(110) BCC Mo/(111) FCC Ir stack, min. energy of 3 small samples, bottom → top, 14:15 in-plane cells, strain ε_max = 1.1%, twist θ = 11° between close-packed rows, ~25 at.% randomly swapped between the two interface planes
functional: PBEsol + spin-orbit coupling + Landauer transport
remark: the same calculation in r2SCAN missed its lab check on sharp joins of pure metals; the mixing is imposed, and needn't be stable
specific resistance: 0.961 fΩ m²
mean reflection coefficient for electrons arriving from the bottom Mo layer: 49.2 %
R̄ (incident from top Ir): 66.6 %
Landauer conductance per unit cross-sectional area: 0.6021 ×10¹⁵ S/m²

6-cation-layer brookite TiO2(100) slab in vacuum, Miller indices referred to a 9.2 × 5.4 × 5.1 Å cell, 1 NH3 adsorbed per 28 Å² surface cell on each side
functional: r²SCAN+rVV10
remark: not checked against measurements
relative change in interlayer spacing from the bulk value for cation layers 1 and 2 (layer 1 at the surface, mean of the two faces): -2.5 %
relative change in interlayer spacing from the bulk value for cation layers 2 and 3 (layer 1 at the surface, mean of the two faces): -0.1 %
relative change in interlayer spacing from the bulk value for cation layers 3 and 4 (layer 1 at the surface, mean of the two faces): -0.8 %

hafnon (HfSiO4), V_O-V_O, charge -3, spin 1/2, about C1 symmetry, nucleus: Si with 3 O at 1.71 to 1.75 Å, 2.66 Å from the atom with the most spin
functional: DD-PBE0 on HSE06 geometries
remark: the isotropic part lacks core polarization
Fermi-contact hyperfine coupling a for silicon-29: 51.0 MHz
²⁹Si dipolar hyperfine coupling T (A∥ = a_iso + 2T): -9.49 MHz

monoclinic HfO2, Zr_Hf-H_i, total spin moment of 1 μB in the 0 charge state and 0 μB in the -1 charge state, with a metastable structure in the -1 charge state
functional: DFT-HSE06
remark: one charge is never the lowest (negative U)
configuration-coordinate difference ΔQ between the q = 0 and q = -1 equilibrium geometries: 2.09 amu^½ Å
largest shift in atomic position between the relaxed 0 and -1 charge states: 0.14 Å

surface reaction Mo(PF3)4_ads → Mo(PF3)3_ads + PF3_ads on Mo3Si(110), Si termination
functional: RPBE//rev-vdW-DF2
remark: this method puts whole depositions too far uphill
reaction energy with each species adsorbed separately: -1.11 eV

gas-phase dissociative ionization e⁻ + Ga(CH2tBu)Cl2 → GaCl2⁺ + CH2tBu + 2 e⁻
functional: ωB97M-V//ωB97X-D3(BJ)
remark: not checked against measurements
minimum energy thermochemically required for the reaction at 0 K: 11.29 eV

SiH2(NEt2)2 adsorbed on TiN(111), with a full layer of O in the places of the next N, coverage 0.68 per nm², reacted: its Si on 1 O, rearranged, and in the adsorbate 1 Si-H bond opened and 1 N-H bond formed
functional: rev-vdW-DF2
remark: not checked against measurements; an idealized termination; other products may be lower
reactive adsorption energy relative to the gas-phase molecule (negative = exothermic): -2.42 eV

bare Ru(0001) surface, reaction [C2H3O2]* + Ta(NMe2)5 → NMe2* + [C2H3O2]Ta(NMe2)4* (Ta(NMe2)5 = pentakis(dimethylamido)tantalum) at a full inhibitor layer of acetic acid (bound by AcOH → C2H3O2* + ½ H2; 7.6 per nm²), less one molecule per cell,, 1.57 nm² supercell
functional: r²SCAN+rVV10
remark: not checked against measurements; from a constrained structure, not a true saddle
saddle-point energy relative to the isolated reactants: 2.66 eV
reaction barrier from the adsorbed state: 3.28 eV

Ni2Al3 (P-3m1), (02-21) surface, outer planes as cut: Al2/Al/Ni/Ni at depths of 0.0/0.1/0.8/0.9 Å, axes: 4.0 × 4.0 × 4.9 Å
functional: optB88-vdW//rev-vdW-DF2
remark: not checked against measurements
WF: 4.5 eV

wurtzite GaN co-doped with Zn (4.17% of cation sites) and Ti (4.17% of cation sites), zero external stress, random alloy modelled by one Ga44Zn2Ti2N48 SQS, no domain walls
functional: DFT-HSE06
remark: not checked against measurements
e33: 0.78 C/m²
e31: -0.39 C/m²
e15: -0.26 C/m²
effective e31 of a clamped film: -0.60 C/m²

α-Al2O3 (0001), clean surface, reaction Al* + 3 Hacnac(g) → Al vacancy holding 3 H + Al(acnac)3(g) (acnac = 4-iminopent-2-en-2-olate) at a top Al atom (originally bonded to 3 O), 1.37 nm² surface cell
functional: HSE06-D3(BJ)//r²SCAN+rVV10
remark: r2SCAN+rVV10 missed its lab check on which materials etch
overall reaction energy per removed atom: -2.10 eV

protonolysis reaction Al(CH3)2Cl(g) + HI(g) → Al(CH3)ClI(g) + CH4(g)
functional: r²SCAN-D4//ωB97X-D3(BJ)
remark: the same calculation in ωB97M-V missed its lab check on activation energies
enthalpy of activation at 298 K (singlet pathway, from separated reactants): -6.4 kJ mol⁻¹